Computed values

## Si2ON2 (Cmc21), N vacancy
DD-RSH-CAM results
remark: further charges may be stable
(+/0) thermodynamic transition level above the valence band edge: 4.05 eV
(+/0) thermodynamic transition level below the conduction band edge: 4.09 eV
(0/−) thermodynamic transition level above the valence band edge: 4.79 eV
(0/−) thermodynamic transition level below the conduction band edge: 3.34 eV
(−/2−) thermodynamic transition level above the valence band edge: 7.30 eV
(−/2−) thermodynamic transition level below the conduction band edge: 0.84 eV

## aluminum selenide (Cc, No. 9), point defect H_i
DFT-HSE06 results
(+/−) thermodynamic transition level above the valence band edge: 1.56 eV
(+/−) thermodynamic transition level below the conduction band edge: 1.41 eV